Formula & Symmetry & Case & Method & Remark & Electron effective mass [electron masses] \\
\hline
ordered Al$_{0.5}$In$_{0.5}$N & No. 156 & - & DFT-r2SCAN & - & 0.18 \\
rubidium calcium hydride (RbCaH$_{3}$) & No. 221 & +2.4% biaxial (001) strain at constant perpendicular cell length & DFT-r2SCAN & doubtful & 0.52 \\
CN$_{6}$O & No. 62 & +2.25% biaxial (001) strain at constant perpendicular cell length & DFT (LDA) & doubtful: the differences between the cells may be largely numerical noise or rounding & 3.42 \\
CuBGeS$_{4}$ & No. 82 & - & MS0 & - & 0.37 \\
barium indium oxide (Ba$_{3}$In$_{2}$O$_{6}$) & No. 139 & -1.5% [100] uniaxial strain & DFT-r2SCAN & - & 0.36 \\
CH4As2O & P-421m & at 3 GPa & r2SCAN+rVV10 & doubtful & 0.72 \\
ordered Sn$_{0.25}$Ge$_{0.75}$O$_{2}$ & No. 12 & -2% [100] uniaxial strain & GLLB-SC & - & 0.27 \\
PbClI & No. 62 & - & DFT (LDA) & - & 0.36 \\
Cu2TiS2Te & Imm2 & - & DFT-PBEsol & doubtful: the gap is so narrow that the bands may be inverted & 3.75 \\
InAlS2 & I-42d & - & DFT-HSE06 & - & 0.41 \\
hafnium oxide (HfO$_{3}$) & No. 63 & - & DFT-r2SCAN & - & 0.96 \\
sodium magnesium tin sulfide (Na$_{2}$MgSnS$_{4}$) & No. 121 & - & DFT-PBEsol & - & 0.29 \\